First-principles data

r²SCAN gives a neutral carbon-site vacancy (VC) in Mo2GaC MAX phase a ΔM_tot per vacancy of 0.00 Bohr magnetons.
r²SCAN gives a neutral copper-site vacancy (VCu) in CuAlTe2 in I-42d a ΔM_tot per vacancy of 0.00 Bohr magnetons.
r²SCAN gives a neutral iron-site vacancy (VFe) in Fe5Pt6Al in Cmmm a ΔM_tot per vacancy of -2.71 Bohr magnetons.
r²SCAN predicts that a neutral oxygen-site vacancy (VO) in lithium niobate-type MgTiO3 has a ΔM_tot per vacancy of 0.00 Bohr magnetons.
r²SCAN+rVV10 gives a neutral Cd vacancy in AgCd2GaS4 in Pmn21 a ΔM_tot per vacancy of 0.00 Bohr magnetons.
r²SCAN gives a neutral indium-site vacancy (VIn) in Y2In in P6_3/mmc a ΔM_tot per vacancy of -0.52 Bohr magnetons.
r²SCAN+rVV10 gives a neutral S vacancy in RbNd2CuS4 in Cmcm (remark: 4f moments left out) a ΔM_tot per vacancy of 0.00 Bohr magnetons.
r²SCAN+rVV10 gives a neutral selenium-site vacancy (VSe) in HfZr2Se6 in P-3m1 a ΔM_tot per vacancy of 0.40 Bohr magnetons.
r²SCAN predicts that a neutral strontium-site vacancy (VSr) in SrMgAg in Pnma has a ΔM_tot per vacancy of 0.00 Bohr magnetons.
HSEsol predicts that a neutral Si vacancy in CeSiO4 in I41/amd has a ΔM_tot per vacancy of 2 Bohr magnetons.
r²SCAN gives a neutral oxygen-site vacancy (VO) in Zn2Ge3O8 in P4_332 a ΔM_tot per vacancy of 0.00 Bohr magnetons.
r²SCAN gives a neutral oxygen-site vacancy (VO) in Ba2Ti6O13 in C2/m a ΔM_tot per vacancy of 0.10 Bohr magnetons.
r²SCAN predicts that a neutral manganese-site vacancy (VMn) in Mn2Pt5Ge in Pbam has a ΔM_tot per vacancy of 4.8 Bohr magnetons.
r²SCAN predicts that a neutral sulfur-site vacancy (VS) in PbZrS3 in Pnma has a ΔM_tot per vacancy of 0.00 Bohr magnetons.
r²SCAN+rVV10 predicts that a neutral S vacancy in PbZr4S8 in R-3m has a ΔM_tot per vacancy of 0.00 Bohr magnetons.
r²SCAN predicts that a neutral nitrogen-site vacancy (VN) in Zr3IrN in Cmcm has a ΔM_tot per vacancy of 0.00 Bohr magnetons.
r²SCAN+rVV10 gives a neutral tantalum-site vacancy (VTa) in Cs2TaNiS4 in C2/c a ΔM_tot per vacancy of -1 Bohr magnetons.
r²SCAN gives a neutral N vacancy in La4HfN5 in I4 a ΔM_tot per vacancy of 0.00 Bohr magnetons.
r²SCAN predicts that a neutral antimony-site vacancy (VSb) in LaPd2Sb2 in P4/nmm has a ΔM_tot per vacancy of 0.00 Bohr magnetons.
r²SCAN+rVV10 gives a neutral cadmium-site vacancy (VCd) in Cs2CdS2 in Ibam a ΔM_tot per vacancy of 0.00 Bohr magnetons.
r²SCAN+U predicts that a neutral oxygen-site vacancy (v_O) in Ni3V2O8 in Cmce has a ΔM_tot per vacancy of 0.00 Bohr magnetons.
r²SCAN+U gives a neutral oxygen-site vacancy (v_O) in Li2VSiO5 in P4/nmm a ΔM_tot per vacancy of 2 Bohr magnetons.
r²SCAN+rVV10 predicts that a neutral bismuth-site vacancy (VBi) in KBiCu2S3 in P-1 has a ΔM_tot per vacancy of 1.04 Bohr magnetons.
r²SCAN gives a neutral selenium-site vacancy (VSe) in CdZn4Se5 in I-4m2 a ΔM_tot per vacancy of 0.00 Bohr magnetons.
r²SCAN gives a neutral nitrogen-site vacancy (VN) in CdTi4N3 in P6_3/mmc a ΔM_tot per vacancy of 0.00 Bohr magnetons.
r²SCAN+rVV10 gives a neutral Te vacancy in Al4GeTe4 in I-4 a ΔM_tot per vacancy of 0.00 Bohr magnetons.
r²SCAN gives a neutral nitrogen-site vacancy (VN) in Zr2N in P-3m1 a ΔM_tot per vacancy of -5.15 Bohr magnetons.
r²SCAN+rVV10 predicts that a neutral selenium-site vacancy (VSe) in AgCd2AlSe4 in I-42m has a ΔM_tot per vacancy of 0.00 Bohr magnetons.
r²SCAN predicts that a neutral Hg vacancy in Cu2HgGeSeS3 in Cm has a ΔM_tot per vacancy of 0.00 Bohr magnetons.
r²SCAN+U gives a neutral Mn vacancy in Mn2GaO4 in Imma a ΔM_tot per vacancy of 5 Bohr magnetons.
r²SCAN+rVV10 gives a neutral S vacancy in β-CsBiS2 in P21/c a ΔM_tot per vacancy of 0.00 Bohr magnetons.
r²SCAN gives a neutral tin-site vacancy (VSn) in SnTe in R3m a ΔM_tot per vacancy of 0.00 Bohr magnetons.